DFT results

When the reaction [C2H3O2]* + Ta(NMe2)5 → NMe2* + [C2H3O2]Ta(NMe2)4 (Ta(NMe2)5 = pentakis(dimethylamido)tantalum) at a full inhibitor layer of acetic acid (bound by AcOH + OH* → C2H3O2* + H2O; 3.4 per nm²), less one molecule per cell, on amorphous SiO<sub>2</sub> with 4.1×10¹⁴ OH/cm² (1.45 nm² of surface per supercell) is calculated with r2SCAN+rVV10 (remark: an unconfirmed saddle; one patch of a glass that a learned potential made; the slab has a lower form), the Bader net atomic charge of the reacting Si at the saddle point is 3.26 e, the Bader net atomic charge of the reacting O at the saddle point is -1.29 e, the Bader net atomic charge of the reacting Ta at the saddle point is 2.71 e and the Bader net atomic charge of the reacting N at the saddle point is -1.44 e.